mBEEF predicts that the (010) facet of Al4CoNi4Ti (Cm, no. 8) (4.1 Å thick layer) has a DOS within ~0.2 eV of EF of 0.701 states/eV per atom. r2SCAN+SOC predicts that the (100) facet of AlBTa (Cmcm, no. 63) (9.9 Å thick layer) has a DOS within ~0.2 eV of EF of 0.535 states/eV per atom. rMS-RPBEl gives a film with its surfaces parallel to the (001) planes of InZn3 (approximately 8 Å thick, with Pb on the outermost In sites) (remark: doubtful) a DOS within ~0.2 eV of EF of 0.197 states/eV per atom. PBEsol predicts that the (11-20) facet of AsBa2GePt6 (R-3m, no. 166) (6.7 Å thick layer) has a DOS within ~0.2 eV of EF of 0.525 states/eV per atom. PBEsol gives Ca3PdAl3Ge2 (P-62m) (remark: doubtful) a DOS within ~0.2 eV of EF of 0.399 states/eV per atom. HSE06 gives the (100) facet of TiY8 (I4/mmm, no. 139) (10.4 Å thick layer) a DOS within ~0.2 eV of EF of 1.344 states/eV per atom. vdW-DF-cx predicts that the (11-20) facet of Au2SbSn (R3m, no. 160) (6.2 Å thick layer) has a DOS within ~0.2 eV of EF of 0.489 states/eV per atom. vdW-DF2 gives AgO3Se (P21/m, no. 11) a DOS within ~0.2 eV of EF of 0.686 states/eV per atom. LDA predicts that an atomically thin sheet of SeTeZr (P63mc, no. 186) (5L) has a DOS within ~0.2 eV of EF of 0.242 states/eV per atom. r2SCAN predicts that the (110) facet of AuCuPt4 (P4/mmm, no. 123) (9.8 Å thick layer) has a DOS within ~0.2 eV of EF of 1.125 states/eV per atom. HSE06 predicts that the (100) facet of Ba2Bi2In3 (C2/m, no. 12) (11.5 Å thick layer) has a DOS within ~0.2 eV of EF of 0.430 states/eV per atom. PBEsol gives AlC2SnTi4 (P-6m2, no. 187) a DOS within ~0.2 eV of EF of 0.353 states/eV per atom. PBEsol gives the (001) facet of AgAu6In3 (P21/m, no. 11) (10.1 Å thick layer) a DOS within ~0.2 eV of EF of 0.291 states/eV per atom. PBEsol predicts that Au2PdZn3Zr3 (P-62m, no. 189) has a DOS within ~0.2 eV of EF of 0.620 states/eV per atom, a G_Hill of 43.56 GPa, a Young's modulus E in the Hill approximation of 117.9 GPa, an elastic modulus C11 of 228.8 GPa, an elastic modulus C12 of 101.6 GPa and an elastic modulus C13 of 126.0 GPa. HSE06 gives the (001) facet of Ni8SbSn2 (Immm, no. 71) (5.5 Å thick layer) a DOS within ~0.2 eV of EF of 0.415 states/eV per atom. rev-vdW-DF2 predicts that Al2BaPt2 (P4/nmm, no. 129) has a DOS within ~0.2 eV of EF of 0.561 states/eV per atom. PBEsol predicts that the (010) surface of Ti6RuCu5 (Cmm2) (6.5 Å film) has a DOS within ~0.2 eV of EF of 0.826 states/eV per atom. N12 gives a sheet of SnSiTe3 (P-31m) (1 layer) a DOS within ~0.2 eV of EF of 0.449 states/eV per atom. PBEsol gives Ag5Se4Sr (Immm, no. 71) a DOS within ~0.2 eV of EF of 0.438 states/eV per atom, a G_Hill of 13.85 GPa, a Young's modulus E in the Hill approximation of 38.64 GPa, a νH of 0.395, a longitudinal sound velocity vl (polycrystalline) of 3.427 km s⁻¹ and a polycrystalline transverse sound velocity of 1.427 km s⁻¹. vdW-DF-cx gives the (010) facet of CoTeY3 (P21/m, no. 11) (3.9 Å thick layer) a DOS within ~0.2 eV of EF of 0.996 states/eV per atom. r2SCAN+SOC gives fluorite protactinium dioxide a DOS within ~0.2 eV of EF of 0.889 states/eV per atom and a mean Fermi velocity ⟨vF⟩ of 1.766 10⁵ m/s. HSE06 predicts that the (010) facet of Cu2FePt3 (Cmmm, no. 65) (11.7 Å thick layer) has a DOS within ~0.2 eV of EF of 0.301 states/eV per atom, a spin polarization around the Fermi energy of 3.11 % and a maximum spin magnetic moment on a single atom of 3.819 Bohr magnetons. HISS predicts that the (101) facet of In5Mg4Zn (P4/mmm, no. 123) (6.3 Å thick layer) (remark: doubtful) has a DOS within ~0.2 eV of EF of 0.296 states/eV per atom. r2SCAN gives the (10-10) facet of Mo6Ta2Ti (P-31m, no. 162) (13.3 Å thick layer) a DOS within ~0.2 eV of EF of 0.767 states/eV per atom. HSE06+D3(BJ) predicts that an atomically thin sheet of HfTe4Ti (P2/m, no. 10) (3L) has a DOS within ~0.2 eV of EF of 0.184 states/eV per atom. HSE06 gives the (10-10) facet of GaIrZn (P-62m, no. 189) (8.2 Å thick layer) a DOS within ~0.2 eV of EF of 0.298 states/eV per atom. TM gives CuPt (I41/amd, no. 141) a DOS within ~0.2 eV of EF of 0.840 states/eV per atom and a mean Fermi velocity ⟨vF⟩ of 2.643 10⁵ m/s. HSEsol gives the (100) facet of AlCu2Zr5 (I4/mmm, no. 139) (8.6 Å thick layer) a DOS within ~0.2 eV of EF of 0.801 states/eV per atom. r2SCAN predicts that Ni2InGa2 (P-3m1) has a DOS within ~0.2 eV of EF of 0.300 states/eV per atom. HISS gives Ni4Pt (I4/m, no. 87) a DOS within ~0.2 eV of EF of 0.278 states/eV per atom, a spin polarization around the Fermi energy of -24.97 % and a maximum spin magnetic moment on a single atom of 0.948 Bohr magnetons. HSE12 gives the (001) surface of Au5Zn2 (C2/c) (11.0 Å film) a DOS within ~0.2 eV of EF of 0.227 states/eV per atom. PBEsol gives the (100) surface of Mg3IrCu (Cmcm) (4.4 Å film) (remark: doubtful) a DOS within ~0.2 eV of EF of 0.587 states/eV per atom.